[PET-OMAD-S (machine-learned potential)] B2 PtAl, +1.5% biaxial strain parallel to (001), zero out-of-plane strain: wavenumber of the lowest-lying optical phonon at the Brillouin zone centre (negative if imaginary) = 204.0 cm^-1
[r²SCAN] cobalt sulfate (CoSO4) in Cmcm, -2.4% isotropic strain within the (100) plane: maximum local spin moment = 2.724 μB, strain energy per atom = 5.803 meV atom⁻¹, average in-plane stress (tensile positive) = -3.087 GPa [measured: unstrained CoSO4 (α, Cmcm): ordered moment = 3.3 μB (for Co, 4.2 K)]
[r²SCAN+D3(BJ)-ATM] InAlMgO4 in R3m, shear strain of +1.5% between the [11-20] and [0001] directions (remark: doubtful): harmonic mean of the directional hole effective masses = 2.465 m_0
[PBEsol] Ba2ZrTiO6 in Fm-3m: lattice constant a = 8.154 Å, ρ = 6.246 g/cm^3, avg. NN distance r_NN = 2.174 Å, minimum first-shell distance around Ti = 1.983 Å, largest Ti–ligand distance in the first coordination shell = 1.983 Å